DFT results

crystal; space group; case; functional; remark; result
monoclinic HfO2; P21/c; Au on Hf's site, net spin 1 μB at charge -2 and 0 μB at charge -3; DD-r2SCAN; "it has rearranged away from the named sites; such values missed their lab check"; "relaxation energy (charge -2, from the geometry of charge -3) 2.24 eV; relaxation energy (charge -3, from the geometry of charge -2) 1.66 eV"
β-Si3N4; P6_3/m; v_N, at the N site with 3 Si neighbors (average distance 1.74 Å), spin moment 0 μB in the -1 charge state and 1 μB in the -2 charge state, with the -2 charge state in a metastable structure; DD-r2SCAN; such values missed their lab check; "relaxation energy (charge -1, from the geometry of charge -2) 0.94 eV; Huang Rhys factor (charge -1, from the geometry of charge -2) 14; effective phonon energy (charge -1, along the -1/-2 configuration coordinate) 60 meV; relaxation energy (charge -2, from the geometry of charge -1) 0.84 eV; Huang Rhys factor (charge -2, from the geometry of charge -1) 13; effective phonon energy (charge -2, along the -1/-2 configuration coordinate) 57 meV"
4H-SiC; -; Hg_Si, at the h site of Si, total magnetic moment 3 μ_B for q = +1 and 2 μ_B for q = 0; DD-r2SCAN; such values missed their lab check; "relaxation energy (charge +1, from the geometry of charge 0) 0.27 eV; Huang Rhys factor (charge +1, from the geometry of charge 0) 6.0; effective phonon energy (charge +1, along the +1/0 configuration coordinate) 35 meV; relaxation energy (charge 0, from the geometry of charge +1) 0.29 eV; Huang Rhys factor (charge 0, from the geometry of charge +1) 6.1; effective phonon energy (charge 0, along the +1/0 configuration coordinate) 38 meV"
diamond cubic Si; Fd-3m; Re on Si's site, net spin 1 μB at charge 0 and 0 μB at charge -1; r²SCAN; such values missed their lab check; "relaxation energy (charge 0, from the geometry of charge -1) 0.04 eV; Huang Rhys factor (charge 0, from the geometry of charge -1) 1.3; effective phonon energy (charge 0, along the 0/-1 configuration coordinate) 35 meV; relaxation energy (charge -1, from the geometry of charge 0) 0.05 eV; Huang Rhys factor (charge -1, from the geometry of charge 0) 1.3; effective phonon energy (charge -1, along the 0/-1 configuration coordinate) 36 meV"
alpha-quartz SiO2; P3221; Ir on Si's site, net spin 2 μB at charge -3 and 1 μB at charge -4; r²SCAN; "the spin is unsure; an unsure charge correction; such values missed their lab check"; "relaxation energy (charge -3, from the geometry of charge -4) 0.97 eV; Huang Rhys factor (charge -3, from the geometry of charge -4) 23; effective phonon energy (charge -3, along the -3/-4 configuration coordinate) 32 meV; relaxation energy (charge -4, from the geometry of charge -3) 1.02 eV; Huang Rhys factor (charge -4, from the geometry of charge -3) 24; effective phonon energy (charge -4, along the -3/-4 configuration coordinate) 33 meV"